First-principles data

Within DFT (r2SCAN), Pb2ZrHfO6 (space group Pmm2) (+1% biaxial strain in the (001) plane) is found to have a d_max from Zr to its first coordination shell of 2.208 angstrom and an ε_zz (z normal to the (001) plane) of -0.892 %. HfZrSe4 (space group Pc) (+2% biaxial strain in the (010) plane) was studied in DFT-PBE, where its d_max from Zr to its first coordination shell equals 2.889 angstrom and its ε_zz (z normal to the (010) plane) equals -1.270 %. Within DFT-PBEsol, CaCu2ZrS4 (space group Pc) (+1.2% (100) biaxial strain) is found to have a d_max from Zr to its first coordination shell of 2.881 angstrom and an ε_zz (z normal to the (100) plane) of -1.149 %. ZrTiO4 (space group P2/c) (+1.2% (001) biaxial strain) was studied in DFT-PBEsol, where its d_max from Zr to its first coordination shell equals 2.100 angstrom and its ε_zz (z normal to the (001) plane) equals -1.686 %. Within DFT-PBEsol, Zr2TaTiSi4 (space group Pm) (under uniaxial strain of +1% in the [100] direction) is found to have a d_max from Zr to its first coordination shell of 2.922 angstrom and an average Poisson strain of -0.240 %. Within DFT (r2SCAN), Co4HfZrSi4 (space group C2/m) (-1% biaxial strain in the (010) plane) is found to have a d_max from Zr to its first coordination shell of 3.030 angstrom and an ε_zz (z normal to the (010) plane) of 0.756 %. HfZrTi2O8 (space group C222) (-2% (100) biaxial strain) was studied in DFT (r2SCAN), where its d_max from Zr to its first coordination shell equals 2.147 angstrom and its ε_zz (z normal to the (100) plane) equals 2.342 %. Within DFT-PBE, HfZr2TiO8 (space group Amm2) (at 8 GPa) is found to have a d_max from Zr to its first coordination shell of 2.066 angstrom and a relative volume change of -4.487 %. BaSrZr2O6 (space group Amm2) (-1% biaxial strain in the (001) plane) was studied in DFT (LDA), where its d_max from Zr to its first coordination shell equals 2.098 angstrom and its ε_zz (z normal to the (001) plane) equals 0.835 %. Within DFT-PBE, ZrNbTi2O8 (space group C222) (+2.4% (010) biaxial strain) is found to have a d_max from Zr to its first coordination shell of 2.110 angstrom and an ε_zz (z normal to the (010) plane) of -3.137 %. HfZrO4 (space group Pc) (+3% (001) biaxial strain) was studied in DFT-PBE, where its d_max from Zr to its first coordination shell equals 2.361 angstrom and its ε_zz (z normal to the (001) plane) equals -2.402 %. Within DFT-PBEsol, BaPbZr2O6 (space group Amm2) (+3% (001) biaxial strain) is found to have a d_max from Zr to its first coordination shell of 2.155 angstrom and an ε_zz (z normal to the (001) plane) of -2.275 %.